First-principles data

Within PBEsol on HSE06 geometries, Hf on Al's site next to Zr on Al's site in wurtzite AlN (space group P63mc) (charge +1, spin 1/2, about C1 symmetry, nucleus: Al with 4 N at 1.86 to 1.90 Å, 5.4 Å from the atom with the most spin) is found to have a ²⁷Al quadrupolar coupling constant of -3.54 MHz and a Voronoi atomic spin population ρ of 0.005 electrons.
Ca on Al's site next to F on O's site in α-Al2O3 (space group R-3c) (charge +1, spin 1/2, about C1 symmetry, nucleus: Al with 6 O at 1.85 to 1.97 Å, 1.87 Å from the atom with the most spin) was studied in DD-PBE0 on HSE06 geometries, where its ²⁷Al quadrupolar coupling constant equals 1.24 MHz and its Voronoi atomic spin population ρ equals -0.005 electrons.